Simulation summary

Compound  Symmetry  Functional  Result
tetragonal MgAl  I4$_{1}$/a  r²SCAN  ε$_{2}$ at 3 eV excluding the intraband (Drude) term 9.8; ε$_{2}$ at 5 eV excluding the intraband (Drude) term 1.7
trigonal Sc$_{2}$C  P$\bar{3}$m1  r²SCAN  ε$_{2}$ at 3 eV excluding the intraband (Drude) term 7.1; ε$_{2}$ at 5 eV excluding the intraband (Drude) term 5.8
trigonal SrMgAu$_{2}$Zn$_{2}$  P$\bar{3}$m1  r²SCAN  ε$_{2}$ at 0.5 eV excluding the intraband (Drude) term 47; ε$_{2}$ at 0.75 eV excluding the intraband (Drude) term 18; ε$_{2}$ at 1 eV excluding the intraband (Drude) term 15; ε$_{2}$ at 1.25 eV excluding the intraband (Drude) term 19; ε$_{2}$ at 1.5 eV excluding the intraband (Drude) term 18; ε$_{2}$ at 2 eV excluding the intraband (Drude) term 13
cubic SrCa$_{3}$Pd  Pm$\bar{3}$m  r²SCAN  ε$_{2}$ at 0.5 eV excluding the intraband (Drude) term 39; ε$_{2}$ at 0.75 eV excluding the intraband (Drude) term 29; ε$_{2}$ at 1 eV excluding the intraband (Drude) term 28; ε$_{2}$ at 1.25 eV excluding the intraband (Drude) term 22; ε$_{2}$ at 1.5 eV excluding the intraband (Drude) term 14; ε$_{2}$ at 2 eV excluding the intraband (Drude) term 7.3
rhombohedral SrMgAu$_{4}$Sn$_{2}$  R$\bar{3}$m  r²SCAN  ε$_{2}$ at 3 eV excluding the intraband (Drude) term 12; ε$_{2}$ at 5 eV excluding the intraband (Drude) term 4.2
hexagonal Fe$_{3}$InGe$_{2}$  P6/mmm  r²SCAN  ε$_{2}$ at 0.5 eV excluding the intraband (Drude) term 49; ε$_{2}$ at 0.75 eV excluding the intraband (Drude) term 37; ε$_{2}$ at 1 eV excluding the intraband (Drude) term 27; ε$_{2}$ at 1.25 eV excluding the intraband (Drude) term 29; ε$_{2}$ at 1.5 eV excluding the intraband (Drude) term 27; ε$_{2}$ at 2 eV excluding the intraband (Drude) term 25
tetragonal Cu$_{2}$Au$_{6}$Al  P4$_{2}$/mnm  r²SCAN  ε$_{2}$ at 3 eV excluding the intraband (Drude) term 8.3; ε$_{2}$ at 5 eV excluding the intraband (Drude) term 5.2
Nb6Mo5Pd  Immm  r²SCAN  ε$_{2}$ at 0.5 eV excluding the intraband (Drude) term 135; ε$_{2}$ at 0.75 eV excluding the intraband (Drude) term 85; ε$_{2}$ at 1 eV excluding the intraband (Drude) term 60; ε$_{2}$ at 1.25 eV excluding the intraband (Drude) term 54; ε$_{2}$ at 1.5 eV excluding the intraband (Drude) term 47; ε$_{2}$ at 2 eV excluding the intraband (Drude) term 32
cubic ScRhZnGa  F$\bar{4}$3m  r²SCAN  ε$_{2}$ at 3 eV excluding the intraband (Drude) term 9.2; ε$_{2}$ at 5 eV excluding the intraband (Drude) term 12
trigonal Y$_{3}$ZrAl$_{8}$  P3m1  r²SCAN  ε$_{2}$ at 0.5 eV excluding the intraband (Drude) term 72; ε$_{2}$ at 0.75 eV excluding the intraband (Drude) term 41; ε$_{2}$ at 1 eV excluding the intraband (Drude) term 36; ε$_{2}$ at 1.25 eV excluding the intraband (Drude) term 27; ε$_{2}$ at 1.5 eV excluding the intraband (Drude) term 24; ε$_{2}$ at 2 eV excluding the intraband (Drude) term 27
monoclinic Sc$_{3}$Zr$_{2}$  C2/c  r²SCAN  ε$_{2}$ at 0.5 eV excluding the intraband (Drude) term 64; ε$_{2}$ at 0.75 eV excluding the intraband (Drude) term 34; ε$_{2}$ at 1 eV excluding the intraband (Drude) term 29; ε$_{2}$ at 1.25 eV excluding the intraband (Drude) term 26; ε$_{2}$ at 1.5 eV excluding the intraband (Drude) term 23; ε$_{2}$ at 2 eV excluding the intraband (Drude) term 25
monoclinic YbTaH$_{7}$  P2$_{1}$/m  r²SCAN  ε$_{2}$ at 3 eV excluding the intraband (Drude) term 1.5; ε$_{2}$ at 5 eV excluding the intraband (Drude) term 3.3
tetragonal Mg$_{4}$AuIn$_{2}$  I4/mmm  r²SCAN  ε$_{2}$ at 3 eV excluding the intraband (Drude) term 8.3; ε$_{2}$ at 5 eV excluding the intraband (Drude) term 1.8
hexagonal Ti$_{6}$ZnAs$_{2}$  P$\bar{6}$2m  r²SCAN  ε$_{2}$ at 3 eV excluding the intraband (Drude) term 15; ε$_{2}$ at 5 eV excluding the intraband (Drude) term 6.7
orthorhombic Sr$_{6}$Au$_{5}$Bi  Cmmm  r²SCAN  ε$_{2}$ at 3 eV excluding the intraband (Drude) term 5.9; ε$_{2}$ at 5 eV excluding the intraband (Drude) term 5.1
tetragonal Sc$_{4}$Ir$_{3}$Al  P4/mmm  r²SCAN  ε$_{2}$ at 0.5 eV excluding the intraband (Drude) term 44; ε$_{2}$ at 0.75 eV excluding the intraband (Drude) term 42; ε$_{2}$ at 1 eV excluding the intraband (Drude) term 57; ε$_{2}$ at 1.25 eV excluding the intraband (Drude) term 40; ε$_{2}$ at 1.5 eV excluding the intraband (Drude) term 24; ε$_{2}$ at 2 eV excluding the intraband (Drude) term 12